Calculated properties

Crystal & Case & Functional & Remark & Result \\
\hline
polar orthorhombic (Pca21) ZrO$_{2}$ with Al on 3.12% of the cation sites and H on 1.56% of the anion sites & stress-free, one quasi-random Zr31AlO63H cell, uniform polarization reversal with the polar and spacer layers swapping roles & r²SCAN+rVV10 & - & volume per cation at the transition state 33.82 Å³; calculated energy gap (at the transition state) 4.5 eV \\
CH$_{3}$C* → CH$_{2}$C* + H* on Hf/N-terminated HfN(100) & - & r²SCAN+rVV10//rev-vdW-DF2 & the same calculation in rev-vdW-DF2 missed its lab check & forward activation barrier from the adsorbed reactant 0.67 eV \\
Si-O bond breaking by HF(aq) in SiO$_{2}$ modeled as a SiF$_{3}$-OSiH$_{3}$ cluster & 1 further explicit water, etchant at 1 mol/L, associative path & B3LYP-D4/C-PCM & this method missed its lab check & Gibbs free energy increase at 25 °C between the two points that define the ωB97M-V barrier 71.6 kJ/mol \\
wurtzite cadmium monosulfide & K$_{Cd}$ center & DD-RSH-CAM & - & minimum K–S interatomic distance in charge state +2 2.88 Å; K dopant offset from the lattice site at q = +2 1.87 Å; minimum K–S interatomic distance in charge state +1 2.85 Å; K dopant offset from the lattice site at q = +1 1.92 Å; minimum K–S interatomic distance in charge state -1 2.86 Å; K dopant offset from the lattice site at q = -1 0.21 Å \\
an O vacancy holding one H in amorphous In-Al oxide (In:Al = 2:1) & mean over sites & r2SCAN & a learned potential made the glass; not checked against measurements & lowest saddle-point energy relative to the metal-bound H state for a single hop to a hydroxyl, q = +1 1.07 eV \\
AlH(CH$_{3}$)$_{2}$* dissociation to AlH(CH$_{3}$)* and CH$_{3}$* on the Al-terminated Al$_{3}$Ta(110) surface at a precoverage of 5.7 I nm⁻² & 1.4 nm² cell & harmonic transition-state theory on RPBE//rev-vdW-DF2 & the layer rearranges into a higher form than its reference, and a lower one may exist; an adsorbed state may be short-lived; only an estimate, as no saddle converged; further bonds break past the saddle & log10 of the reverse rate constant in s⁻¹ at 300 °C, per site at unit coverages 10.9 \\
freestanding (101)-oriented ZrO$_{2}$ thin film 8 cation layers thick, cut from the ferroelectric orthorhombic Pca2_1 phase & polar axis c, with 1 × (3 O replaced by 2 N) on each face per 37 Å² cell, faces named by its polarization as cut & one-shot HSE06 on r²SCAN+rVV10 orbitals and geometries & not checked against measurements; the film left that phase as it relaxed, and what it became depends on the search; the bare film is only metastable & substitution energy relative to the bare film per 3 O replaced with 2 N, with NH$_{3}$ as reactant and H$_{2}$O as product (negative if favourable) 3.459 eV \\
β-Si3N4(0001) with 6.0 NH2 and 6.0 NH per nm² & band of the antisymmetric Si-N stretch of NH bonded to two Si (2 modes per cell) at the reacting site after the step N-H* + HfI4 → N-HfI3* + HI, 1.5 nm² cell & rev-vdW-DF2 & the product may have lower forms & bond length averaged over the stretching bonds 1.716 Å \\